Computed values

## VSi₂ (space group P6₂22, #180), Fᵢ, in equilibrium with F₂ at 1 bar, compound phases excluded
r²SCAN results
remark: not checked against measurements
log10 of the equilibrium concentration of dissolved F in atoms per host atom at 100 °C: -23.7
log10 of the equilibrium concentration of dissolved F in atoms per host atom at 400 °C: -15.1
log10 of the equilibrium concentration of dissolved F in atoms per host atom at 800 °C: -11.1

## Ti2AlC (space group P63/mmc), interstitial F, under 1 bar of F2, if no compound forms
r²SCAN results
remark: not checked against measurements; beyond the dilute limit, so only a formal value
log10 of the equilibrium concentration of dissolved F in atoms per host atom at 100 °C: 38.8
log10 of the equilibrium concentration of dissolved F in atoms per host atom at 400 °C: 19.6
log10 of the equilibrium concentration of dissolved F in atoms per host atom at 800 °C: 10.8